r²SCAN gives NiLa$_{2}$N$_{2}$ (I4/mmm) (element: Ni) a mean screening shift of Ni 2p3/2 of 0.01 eV.

r²SCAN predicts that NiYAs (P$\bar{6}$m2) has a mean screening shift of Ni 2p3/2 of 0.00 eV.

r²SCAN predicts that Ni$_{3}$GeTe$_{2}$ (P6$_{3}$/mmc) (element: Ni) has a mean screening shift of Ni 2p3/2 of -0.17 eV.

r²SCAN predicts that Ni$_{4}$La$_{2}$GeP$_{3}$ (P4mm) has a mean screening shift of Ni 2p3/2 of -0.10 eV.

r²SCAN predicts that La2NiCuSn2 (P-6m2) (element: Ni) has a mean screening shift of Ni 2p3/2 of -0.19 eV.

r²SCAN predicts that LaNiGe (I41md) (element: Ni) has a mean screening shift of Ni 2p3/2 of -0.19 eV.

r²SCAN predicts that NiLiN (P$\bar{6}$m2) (element: Ni) has a mean screening shift of Ni 2p3/2 of -0.28 eV.

r²SCAN predicts that Ni$_{2}$La (I4$_{1}$/amd) (element: Ni) has a mean screening shift of Ni 2p3/2 of -0.25 eV.

r²SCAN gives La2NiN (Cmcm) (element: Ni) a mean screening shift of Ni 2p3/2 of -0.11 eV.

r²SCAN predicts that Pt$_{2}$NiTi (P4/mmm) (element: Ni) has a mean screening shift of Ni 2p3/2 of -0.29 eV.

r²SCAN predicts that Ni$_{2}$BaP$_{2}$ (I4/mmm) (element: Ni) has a mean screening shift of Ni 2p3/2 of -0.21 eV.

r²SCAN gives La3Ni2B2N3 (I4/mmm) a mean screening shift of Ni 2p3/2 of -0.16 eV.

r²SCAN gives NiMgTbH$_{4}$ (P2$_{1}$3) (element: Ni) a mean screening shift of Ni 2p3/2 of 0.04 eV.

r²SCAN predicts that Ni$_{2}$LaN$_{2}$ (I$\bar{4}$m2) (element: Ni) has a mean screening shift of Ni 2p3/2 of -0.60 eV.